Simulation summary

With LAK on r²SCAN geometries, we obtain for an O atom (neighbours Ga at 1.83 Å (which has 4 O), Ga at 1.87 Å (4 O), Ga at 2.02 Å (6 O); 2.6 Å from the defect) at interstitial H (charge 0; as unbonded H; nearest metals Ga at 2.6 Å, Ga at 2.9 Å, Ga at 2.9 Å, Ga at 2.9 Å and Ga at 3.0 Å) in amorphous Ga$_{2}$O$_{3}$ (a-Ga$_{2}$O$_{3}$) (remark: a learned potential made the glass; the structure isn't a minimum in HSE06; this form is never the stable one in HSE06) an isotropic ¹⁷O hyperfine coupling of -14.9 MHz, a principal ¹⁷O hyperfine value (smallest in size) of -7.8 MHz, a principal ¹⁷O hyperfine value (middle in size) of -8.0 MHz and a principal ¹⁷O hyperfine value (largest in size) of -29.1 MHz.
Calculations on an O atom (neighbours Ga at 1.88 Å (which has 4 O), Ga at 1.88 Å (3 O), Ga at 1.97 Å (5 O); 2.94 Å from the defect) at an O vacancy (charge +1; the missing O was bonded to 1 In and 2 Ga; nearest metals Ga at 1.8 Å, Ga at 2.0 Å, In at 2.1 Å, Ga at 3.6 Å and Ga at 3.6 Å) in amorphous In-Ga mixed oxide with a molar In-to-Ga ratio of 1:5 with HSE06 on r²SCAN geometries (remark: not checked against measurements; a learned potential made the glass; this form is never the stable one in HSE06) yield an isotropic ¹⁷O hyperfine coupling of -40.2 MHz, a principal ¹⁷O hyperfine value (smallest in size) of -30.5 MHz, a principal ¹⁷O hyperfine value (middle in size) of -30.8 MHz and a principal ¹⁷O hyperfine value (largest in size) of -59.4 MHz.
Calculations on an O atom (neighbours Zn at 1.94 Å (which has 4 O), Zn at 1.97 Å (4 O), Zn at 2.00 Å (4 O), In at 2.21 Å (4 O); 2.72 Å from the defect) at an O vacancy (charge +1; the missing O was bonded to 2 In and 2 Zn; nearest metals In at 1.8 Å, Zn at 2.3 Å, In at 2.6 Å, Zn at 3.2 Å and Zn at 3.3 Å) in amorphous In-Zn mixed oxide with a molar In-to-Zn ratio of 1:3 with LAK on r²SCAN geometries (remark: not checked against measurements; a learned potential made the glass; it may ionize in a larger cell; this form is never the stable one in HSE06) yield an isotropic ¹⁷O hyperfine coupling of -61.5 MHz, a principal ¹⁷O hyperfine value (smallest in size) of -50.4 MHz, a principal ¹⁷O hyperfine value (middle in size) of -50.8 MHz and a principal ¹⁷O hyperfine value (largest in size) of -83.4 MHz.
Calculations on an O atom (neighbours Ga at 1.93 Å (which has 5 O), Zn at 1.95 Å (4 O), In at 2.13 Å (6 O), Zn at 2.27 Å (5 O); 2.52 Å from the defect) at interstitial H (charge 0; as H on metal; nearest metals Zn at 1.8 Å, Ga at 2.5 Å, Ga at 2.6 Å, Ga at 2.8 Å and Zn at 2.9 Å) in amorphous InGaZnO$_{4}$ (a-InGaZnO$_{4}$) with LAK on r²SCAN geometries (remark: a learned potential made the glass; the structure isn't a minimum in HSE06; this form is never the stable one in HSE06) yield an isotropic ¹⁷O hyperfine coupling of -35.3 MHz, a principal ¹⁷O hyperfine value (smallest in size) of -21.7 MHz, a principal ¹⁷O hyperfine value (middle in size) of -22.4 MHz and a principal ¹⁷O hyperfine value (largest in size) of -61.9 MHz.
Calculations on an O atom (neighbours Ga at 1.82 Å (which has 3 O), Ga at 1.86 Å (4 O), Zn at 2.00 Å (4 O); 2.88 Å from the defect) at an O vacancy holding one H (charge 0; as H on metal; the missing O was bonded to 1 Ga and 2 Zn; nearest metals Zn at 1.5 Å, Zn at 2.1 Å, Ga at 2.7 Å, Ga at 3.0 Å and Ga at 3.4 Å) in amorphous Ga-Zn oxide (Ga:Zn = 1:1) with LAK on r²SCAN geometries (remark: not checked against measurements; a learned potential made the glass; this form is never the stable one in HSE06) yield an isotropic ¹⁷O hyperfine coupling of -52.6 MHz, a principal ¹⁷O hyperfine value (smallest in size) of -36.6 MHz, a principal ¹⁷O hyperfine value (middle in size) of -37.1 MHz and a principal ¹⁷O hyperfine value (largest in size) of -83.9 MHz.
With r2SCAN meta-GGA, we obtain for an O atom (neighbours Ga at 1.83 Å (which has 3 O), Ga at 1.86 Å (4 O), Zn at 2.05 Å (4 O); 2.79 Å from the defect) at an O vacancy (charge +1; the missing O was bonded to 1 Ga and 3 Zn; nearest metals Ga at 1.8 Å, Zn at 2.1 Å, Zn at 2.2 Å, Zn at 2.2 Å and In at 2.9 Å) in amorphous InGaZnO_x (In/Ga/Zn molar ratio 1/1/2) (remark: not checked against measurements; a learned potential made the glass; it may ionize in a larger cell; this form is never the stable one in HSE06) an isotropic ¹⁷O hyperfine coupling of -57.5 MHz, a principal ¹⁷O hyperfine value (smallest in size) of -46.7 MHz, a principal ¹⁷O hyperfine value (middle in size) of -46.9 MHz and a principal ¹⁷O hyperfine value (largest in size) of -78.9 MHz.
With r2SCAN meta-GGA, we obtain for an O atom (neighbours Ga at 1.84 Å (which has 4 O), Zn at 2.06 Å (4 O), In at 2.25 Å (6 O); 2.88 Å from the defect) at interstitial H (charge 0; as H on metal; nearest metals Zn at 1.6 Å, Ga at 2.6 Å, Zn at 3.2 Å, Ga at 3.4 Å and In at 3.4 Å) in amorphous InGaZnO_x (In/Ga/Zn molar ratio 1/2/1) (remark: a learned potential made the glass; the structure isn't a minimum in HSE06; this form is never the stable one in HSE06) an isotropic ¹⁷O hyperfine coupling of -30.9 MHz, a principal ¹⁷O hyperfine value (smallest in size) of -15.4 MHz, a principal ¹⁷O hyperfine value (middle in size) of -15.6 MHz and a principal ¹⁷O hyperfine value (largest in size) of -61.7 MHz.
Calculations on an O atom (neighbours Ga at 1.83 Å (which has 5 O), Ga at 1.83 Å (3 O), Zn at 1.90 Å (4 O); 2.94 Å from the defect) at an O vacancy (charge +1; the missing O was bonded to 3 Ga; nearest metals Ga at 1.7 Å, Ga at 1.8 Å, Ga at 1.9 Å, Zn at 3.5 Å and Zn at 3.5 Å) in amorphous InGaZnO_x (In/Ga/Zn molar ratio 1/3/2) with HSE06 on r²SCAN geometries (remark: not checked against measurements; a learned potential made the glass; this form is never the stable one in HSE06) yield an isotropic ¹⁷O hyperfine coupling of -50.2 MHz, a principal ¹⁷O hyperfine value (smallest in size) of -39.9 MHz, a principal ¹⁷O hyperfine value (middle in size) of -40.3 MHz and a principal ¹⁷O hyperfine value (largest in size) of -70.2 MHz.
Calculations on an O atom (neighbours Ga at 1.81 Å (which has 3 O), Zn at 2.00 Å (4 O), Zn at 2.01 Å (4 O), Zn at 2.16 Å (4 O); 2.85 Å from the defect) at an O vacancy (charge +1; the missing O was bonded to 2 Ga and 1 Zn; nearest metals Ga at 1.6 Å, Zn at 1.8 Å, Ga at 2.1 Å, Zn at 3.4 Å and Zn at 3.4 Å) in amorphous Ga-Zn oxide (Ga:Zn = 1:5) with HSE06 on r²SCAN geometries (remark: not checked against measurements; a learned potential made the glass; this form is never the stable one in HSE06) yield an isotropic ¹⁷O hyperfine coupling of -24.8 MHz, a principal ¹⁷O hyperfine value (smallest in size) of -12.1 MHz, a principal ¹⁷O hyperfine value (middle in size) of -12.2 MHz and a principal ¹⁷O hyperfine value (largest in size) of -50.1 MHz.
Calculations on an O atom (neighbours Ga at 1.86 Å (which has 4 O), In at 2.09 Å (4 O), In at 2.37 Å (6 O), In at 2.43 Å (6 O); 3.34 Å from the defect) at an O vacancy (charge +1; the missing O was bonded to 4 In; nearest metals In at 2.0 Å, In at 2.4 Å, In at 2.6 Å, In at 2.6 Å and Zn at 3.3 Å) in amorphous In-Ga-Zn oxide (In:Ga:Zn = 5:1:3) with HSE06 on r²SCAN geometries (remark: not checked against measurements; a learned potential made the glass; it may ionize in a larger cell) yield an isotropic ¹⁷O hyperfine coupling of -61.7 MHz, a principal ¹⁷O hyperfine value (smallest in size) of -49.8 MHz, a principal ¹⁷O hyperfine value (middle in size) of -50.1 MHz and a principal ¹⁷O hyperfine value (largest in size) of -85.2 MHz.
Calculations on an O atom (neighbours Ga at 1.87 Å (which has 5 O), In at 2.09 Å (6 O), In at 2.19 Å (4 O), In at 2.40 Å (6 O); 3.54 Å from the defect) at an O vacancy (charge +1; the missing O was bonded to 2 In and 1 Ga; nearest metals In at 2.0 Å, In at 3.0 Å, Ga at 3.1 Å, Ga at 3.2 Å and Ga at 3.3 Å) in amorphous In-Ga oxide (In:Ga = 1:1) with r2SCAN meta-GGA (remark: not checked against measurements; a learned potential made the glass; this form is never the stable one in HSE06) yield an isotropic ¹⁷O hyperfine coupling of -71.9 MHz, a principal ¹⁷O hyperfine value (smallest in size) of -60.2 MHz, a principal ¹⁷O hyperfine value (middle in size) of -60.2 MHz and a principal ¹⁷O hyperfine value (largest in size) of -95.3 MHz.
Calculations on an O atom (neighbours Zn at 2.01 Å (which has 4 O), Zn at 2.02 Å (4 O), In at 2.06 Å (4 O), Zn at 2.07 Å (4 O); 2.97 Å from the defect) at an O vacancy (charge +1; the missing O was bonded to 2 In and 2 Zn; nearest metals Zn at 2.0 Å, In at 2.3 Å, Zn at 2.5 Å, In at 2.9 Å and Zn at 3.3 Å) in amorphous In-Zn oxide (In:Zn = 1:5) with r2SCAN meta-GGA (remark: not checked against measurements; a learned potential made the glass; it may ionize in a larger cell; this form is never the stable one in HSE06) yield an isotropic ¹⁷O hyperfine coupling of -76.0 MHz, a principal ¹⁷O hyperfine value (smallest in size) of -66.0 MHz, a principal ¹⁷O hyperfine value (middle in size) of -66.0 MHz and a principal ¹⁷O hyperfine value (largest in size) of -97.0 MHz.
With LAK on r²SCAN geometries, we obtain for an O atom (neighbours Ga at 1.86 Å (which has 3 O), Zn at 1.95 Å (4 O), Zn at 1.99 Å (4 O), Zn at 2.20 Å (5 O); 2.77 Å from the defect) at an O vacancy (charge +1; the missing O was bonded to 1 Ga and 2 Zn; nearest metals Ga at 1.6 Å, Zn at 1.7 Å, Zn at 2.6 Å, Ga at 3.0 Å and Zn at 3.7 Å) in amorphous InGaZnO_x (In/Ga/Zn molar ratio 1/3/6) (remark: not checked against measurements; a learned potential made the glass; this form is never the stable one in HSE06) an isotropic ¹⁷O hyperfine coupling of -37.9 MHz, a principal ¹⁷O hyperfine value (smallest in size) of -24.8 MHz, a principal ¹⁷O hyperfine value (middle in size) of -25.1 MHz and a principal ¹⁷O hyperfine value (largest in size) of -63.9 MHz.